DFT results

[a dielectric-dependent hybrid with spin–orbit coupling] PbHfO3/La0.5Bi0.5Al0.25Lu0.75O3 interface, strained to PbHfO3 (001): valence band offset ΔEv (positive if lower in the second layer) = 0.077 eV
[r2SCAN with HSE06 band edges] ordered PbZr0.5Ti0.5O3 [P4mm], Nb_Zr center, in the growth regime where the defect forms most readily (remark: further charges may be stable): defect formation energy at the valence band maximum (q = +1) = -2.16 eV, defect formation energy at the valence band maximum (q = 0) = 0.79 eV, defect formation energy at the valence band maximum (q = -1) = 4.40 eV
[HSE06 with spin–orbit coupling] Ca4BiSbS [I4mm]: intrinsic Seebeck coefficient along the a axis at 600 K = -227 uV/K, intrinsic Seebeck coefficient along the a axis at 900 K = -146 uV/K, c-axis Seebeck coefficient αc (undoped, T = 600 K) = 584 uV/K, c-axis Seebeck coefficient αc (undoped, T = 900 K) = 412 uV/K
[r2SCAN+rVV10] KHgScBr6 [P-31c]: main component Vzz of the EFG tensor at Hg = 0.95 ×10²¹ V/m², quadrupole asymmetry parameter for mercury = 0.00
[r2SCAN+rVV10] RbAgHgCl5 [C2/c]: main component Vzz of the EFG tensor at Hg = -51.4 ×10²¹ V/m², quadrupole asymmetry parameter for mercury = 0.06, Hg quadrupolar coupling constant CQ (absolute value) = 481 MHz, frequency of the uppermost Hg NQR line = 241 MHz
[HSE06 with spin–orbit coupling] Ba4BiPO [I4mm]: intrinsic S at room temperature = -39 uV/K
[DFT-r2SCAN] RbKCoO3 [P21/m]: Néel point = 34 K, mean-field transition temperature TMF = 72 K, θCW = -78 K, spin wave (SW) bandwidth WSW = 13 meV, maximum magnon propagation speed = 5.3 km s⁻¹, velocity of the slowest spin waves = 1.5 km s⁻¹
[r2SCAN+U] K4Cu3PdF12 [P42/mmc]: average QTAIM atomic volume of K = 18.2 Å^3, average QTAIM atomic volume of Cu = 8.6 Å^3, average QTAIM atomic volume of Pd = 13.8 Å^3, average QTAIM atomic volume of F = 13.6 Å^3
[HSE06 with spin–orbit coupling] InxAl1−xN (x = 0.25)/InxGa1−xN (x = 0.125) interface, strained to GaN (0001) (remark: the electron barrier from the first layer into the second missed its lab check): conduction band offset ΔEc (positive if lower in the first layer) = -0.355 eV
[DFT-r2SCAN] Ni2IrZn4 [I4/mmm]: Ir quadrupolar coupling constant CQ (absolute value) = 218 MHz, frequency of the uppermost Ir NQR line = 109 MHz, main component Vzz of the EFG tensor at Zn = 8.75 ×10²¹ V/m²
[r2SCAN with spin–orbit coupling] Sc4CoPt3 [Pmmm]: anisotropy constant K = 0.19 MJ/m³, MCA energy = 0.17 meV per magnetic atom
[r2SCAN+rVV10] TlHgO [C2/m]: main component Vzz of the EFG tensor at Hg = -73.7 ×10²¹ V/m², quadrupole asymmetry parameter for mercury = 0.05, Hg quadrupolar coupling constant CQ (absolute value) = 690 MHz, frequency of the uppermost Hg NQR line = 345 MHz